[PBEsol] (110)-oriented tetragonal MoFe2Pt3 surface (P4/mmm, #123), 7.6-Å-thick slab: mean distance to the nearest neighbour = 2.595 Å, distance between the film's outermost nuclei = 5.653 Å, shortest distance between two atoms = 2.546 Å